* Si/Ni(111) (single adatom): transition-state theory on r²SCAN+rVV10 with RPBE's prefactor (remark: this method missed its lab check on barriers) rate per path of hopping in the easiest direction (25 °C) 3e+10 s⁻¹, rate per path of hopping in the easiest direction (100 °C) 7.9e+10 s⁻¹
* fluorite CaF₂, Taᵢ, in the lowest form on its migration path: r2SCAN (remark: the supercell may bias an open shell's anisotropy; not checked against measurements) lowest principal value of the elastic dipole (positive if it expands the crystal) (charge +2, Fermi level at the valence band top) 10.4 eV, middle principal value of the elastic dipole (positive if it expands the crystal) (charge +2, Fermi level at the valence band top) 12.0 eV, highest principal value of the elastic dipole (positive if it expands the crystal) (charge +2, Fermi level at the valence band top) 12.0 eV